First-principles data

Within rev-vdW-DF2, SiH₄ adsorbed on the F-precovered Si-terminated C54-TiSi₂(111) surface (15.4 F/nm²) (periodic surface cell of 1.36 square nanometres) (remark: the surface itself rearranges; the layer rearranges into a lower form than its reference; the layer has a lower arrangement that the search missed; may include a further rebuilding of the surface) is found to have a net charge of the adsorbed species by Bader analysis of 0.03 e, an adsorption-induced work function change of -0.08 eV and a harmonic ν_max of the adsorbate of 2201 cm^-1.
Within rev-vdW-DF2, CH3CHI adsorbed on Ru(0001) precovered with 9.8 O per nm² (1.02 nm² cell) is found to have a net charge of the adsorbed species by Bader analysis of 0.09 e, an adsorption-induced work function change of -1.06 eV and a harmonic ν_max of the adsorbate of 3040 cm^-1.
Within rev-vdW-DF2, chd adsorbed on Rh(111) precovered with 1.3 hfac per nm² (1.57 nm² cell, chd: 1,3-cyclohexadiene, hfac: hexafluoroacetylacetonate) is found to have a net charge of the adsorbed species by Bader analysis of 0.04 e, an adsorption-induced work function change of -0.54 eV and a harmonic ν_max of the adsorbate of 3030 cm^-1.
CH3O adsorbed on Ir(100) was studied in rev-vdW-DF2, where its net charge of the adsorbed species by Bader analysis equals -0.38 e, its change in work function due to adsorption of one adsorbate per 1.19 nm² equals -0.47 eV and its harmonic ν_max of the adsorbate equals 3017 cm^-1.